Simulation summary

r²SCAN+rVV10 predicts that AlGaN₂(010) [Pmc2₁] [wurtzite (10-10)] with a CoSn₂(110) [I4/mcm] overlayer has a minimum interfacial distance of 2.21 Å and an interface dipole of 0.00 eV.

r²SCAN with hybrid band edges predicts that a Ti₀.₈B₀.₂O₁.₃₈N₀.₃₅/GaN stack (remark: a learned potential made the glass) has a band offset VBM(semiconductor) − VBM(insulator) of 0.238 eV.

r²SCAN+rVV10 gives C2/c LuNbO4(010) on Fm-3m Rb2SnCl6(100) an interfacial work of separation of 0.26 J/m2, a minimum interfacial distance of 2.90 Å and an interface dipole of 1.22 eV.

r²SCAN+rVV10 predicts that ZnGeO₃(0001) [R3̄] with a TiAl(101) [P4/mmm] overlayer (remark: this method failed a lab check: work of separation) has an interfacial work of separation of 1.46 J/m2.

r²SCAN+rVV10 gives Ba₂TiO₄(101̄) [P2₁/c] with a V(110) [Im3̄m] overlayer a minimum interfacial distance of 1.94 Å and an interface dipole of 3.51 eV.

r²SCAN+rVV10 predicts that Mg₂Ge(111) [Fm3̄m] with a TeO₂(110) [P4₁2₁2] overlayer has an interfacial work of separation of 1.04 J/m2, a minimum interfacial distance of 1.91 Å and an interface dipole of 1.01 eV.

r²SCAN+rVV10 with HSE06 band edges gives Pnma CaSnO3(001) on F-43m GaAs(110) a band offset VBM(film) − VBM(substrate) of -3.69 eV and a band offset CBM(film) − CBM(substrate) of -0.79 eV.

r²SCAN with HSE06 band edges predicts that AuSn on InGaAs2(001) (remark: this method failed its lab check) has a barrier height ΦBn of 0.10 eV and a barrier height ΦBp of 0.41 eV.

r²SCAN+rVV10 predicts that monolayer MoTe2 on Ti2CCl2 has a work per unit area to rigidly separate the interface of 0.272 J/m2, an out-of-plane spacing between the 2D layer and the electrode of 3.621 Å, a WF of the contact of 4.477 eV and a vacuum level (VL) shift due to the added sheet of 0.075 eV.

r2SCAN meta-GGA predicts that ScNi₂ on SiGe(001) has a γ_int of -0.34 J/m2.

r²SCAN+rVV10 with HSE06 band edges predicts that Ga₃PO₇(112̄0) [R3m] on BeO(112̄0) [P6₃mc] has a band offset VBM(film) − VBM(substrate) of -0.16 eV and a band offset CBM(film) − CBM(substrate) of -4.29 eV.

r²SCAN with hybrid band edges gives a Ta₀.₆B₀.₄O₂.₁/4H-SiC stack (remark: a learned potential made the glass) a band offset VBM(semiconductor) − VBM(insulator) of 2.637 eV.